DFT results

Formula, Symmetry, Theory, Volume per atom [A^3/atom]
Pb4MgSe5 (lead magnesium selenide), "C2/m, monoclinic", r2SCAN+rVV10, 27.3